Calculated properties

Crystal & Case & Theory & Remark & log10 k (s⁻¹) for barrier crossing from the adsorbed state, 800 °C & log10 k (s⁻¹) for barrier crossing from the adsorbed state, 1000 °C \\
\hline
H-terminated Si(001)-(2×1) except at the reaction site & reaction SiCl4(g) → SiCl3* + Cl* (dissociative adsorption) at the two atoms of one dimer (bare Si and bare Si), 2.36 nm² simulation cell & transition-state theory on HSE06-D3(BJ)//r²SCAN+rVV10 & r2SCAN+rVV10 missed its lab check on barriers & 10.7 & 10.9 \\
clean Ge-terminated Si(001)-(2×1) & reaction PH3(g) → PH2* + H* (dissociative adsorption) at the two atoms of one dimer (bare Ge and bare Ge), 2.36 nm² simulation cell & transition-state theory on RPBE//r²SCAN+rVV10 & r2SCAN+rVV10 missed its lab check on barriers & 8.6 & 9.2 \\